Task: estimate the RPBE//r2SCAN+rVV10 result for the reaction O-H* + MnCp2 → O-Mn(C5H5)* + CpH (first ligand exchange) on α-cristobalite SiO$_2$(101) with 4.9 single Si-OH groups per nm² (1.63 nm² simulation cell) (remark: not checked against measurements).
Answer: adsorption energy before reaction (negative if bound) -0.51 eV, reaction energy (from the separated reactants to the separated products) -0.02 eV, reaction energy (from the separated reactants to the separated products, at the best site found) -0.27 eV, reaction energy (from the separated reactants to the adsorbed products, before desorption) 0.02 eV and desorption energy of the gaseous product -0.04 eV